Simulation summary

- LiI (space group P-3m1), +0.5% uniaxial strain along [1-100]: r2SCAN+D3(BJ) lowest optical-branch frequency at the BZ center (negative for an imaginary mode) 47.36 cm-1
- SrCaAl2Si2O8F2 (space group C2): r2SCAN meta-GGA static dielectric constant 9.1
- CaAgAl6 (space group P4/mmm): r2SCAN+SOC density of states N(E) averaged over approximately E_F ± 0.2 eV 0.177 states/eV per atom
- RhInSn (space group Ima2, orthorhombic): DFT-LDA (remark: doubtful: it includes the strain energy of another functional's geometry) ΔH_mix relative to RhSn2 (I4/mcm) and RhIn2 (I4/mcm) -0.940 meV per atom